{"compound": "Fe₇Ni₂Mg₃O₁₅F", "space_group": "R3m", "method": "r2SCAN", "remark": "the magnetic order is undecided", "largest atomic magnetic moment [Bohr magnetons]": 3.89, "magnetic polarization J [T]": 0.59, "FM stabilisation energy against the most favourable competing order [meV per magnetic atom]": -124}
{"compound": "WZn₂O₄", "space_group": "C222₁", "method": "r2SCAN+U", "volume [Å³/atom]": 11.2}
{"compound": "Ni₂Mn₃Th", "space_group": "P6/mmm", "method": "r2SCAN", "density ρ [g/cm^3]": 8.79, "signed distance to the hull of all other phases (positive above) [meV atom⁻¹]": 1, "cohesive energy [eV/atom]": 4.38, "electronic density of states at the Fermi level N(EF) [per eV per atom]": 0.79}
{"compound": "PtPdCo₂Ge₂", "space_group": "P2₁/m", "method": "r2SCAN", "bulk modulus K [GPa]": 186}
{"compound": "W₅SrSi₃", "space_group": "Pmma", "method": "r2SCAN", "ΔEf [eV/atom]": -0.17}
{"compound": "W₉Se₁₃S₁₇", "space_group": "P1", "method": "r2SCAN+rVV10", "density ρ [g/cm^3]": 6.05, "signed distance to the hull of all other phases (positive above) [meV atom⁻¹]": 30, "cohesive energy [eV/atom]": 4.77}
{"compound": "Fe3GaRh2O9", "space_group": "R-3c", "method": "r2SCAN+U", "remark": "the magnetic order is undecided", "largest atomic magnetic moment [Bohr magnetons]": 3.77, "magnetic polarization J [T]": 0.36, "FM stabilisation energy against the most favourable competing order [meV per magnetic atom]": -274}
{"compound": "Bi₂InTlLi₄", "space_group": "P3̄m1", "method": "r2SCAN+rVV10", "net magnetization [μB per atom]": 0.00}
{"compound": "InAlN2", "space_group": "Pna21", "system": "(110) surface", "method": "r2SCAN", "surface energy [J/m2]": 1.89}
{"compound": "CsRbSc6In6(NO2)2F40", "space_group": "Pm", "method": "r2SCAN", "volume [Å³/atom]": 13.8}
{"compound": "Mn₂VLa", "space_group": "R3̄m", "method": "r2SCAN", "ΔEf [eV/atom]": 0.05}
{"compound": "TaVWCrAgAl", "space_group": "P3m1", "method": "r2SCAN", "ΔEf [eV/atom]": -0.11}
{"compound": "MoAgNaO₄", "space_group": "Imma", "method": "HSE06", "ΔEf [eV/atom]": -1.62}
{"compound": "W3Co2Al", "space_group": "Fd-3m", "method": "r2SCAN", "volume [Å³/atom]": 13.6}
{"compound": "TiCuBa₂N₃", "space_group": "Pmma", "method": "r2SCAN", "density ρ [g/cm^3]": 5.43, "cohesive energy [eV/atom]": 4.88}
{"compound": "Ti₃SrO₄", "space_group": "Ama2", "method": "r2SCAN+U", "ΔEf [eV/atom]": -2.72}
{"compound": "PtRh₆Y₄Ge₆", "space_group": "Im3̄m", "method": "r2SCAN", "net magnetization [μB per atom]": 0.00}
{"compound": "Zn2SiO4", "space_group": "P4122", "method": "r2SCAN", "density ρ [g/cm^3]": 5.47, "signed distance to the hull of all other phases (positive above) [meV atom⁻¹]": 86, "cohesive energy [eV/atom]": 4.89, "measured": "Zn2SiO4 (rhombohedral, R-3): density 4.2 g/cm³"}
{"compound": "CrFe₃C₂O₄F₁₂", "space_group": "Cm", "method": "r2SCAN+rVV10", "magnetisation μ₀M with spins free to rotate [T]": 0.06, "m_net per magnetic atom (spins free to rotate) [Bohr magnetons]": 0.34}
{"compound": "Ti₂K₄NH₂OF₁₅", "space_group": "P1", "method": "r2SCAN", "density ρ [g/cm^3]": 2.67, "signed distance to the hull of all other phases (positive above) [meV atom⁻¹]": 24, "cohesive energy [eV/atom]": 4.38}
{"compound": "Co₂ThSi₂", "space_group": "I4/mmm", "method": "r2SCAN", "ΔEf [eV/atom]": -0.74}
{"compound": "ScVCoB6", "space_group": "Pbam", "method": "r2SCAN", "shear modulus G [GPa]": 213, "Young's modulus [GPa]": 500}
{"compound": "RuNi₂Li₃O₆", "space_group": "Fddd", "method": "r2SCAN+U", "bulk modulus K [GPa]": 128}
{"compound": "Sn₃SbAs", "space_group": "R3̄m", "method": "r2SCAN+rVV10", "volume [Å³/atom]": 27.1}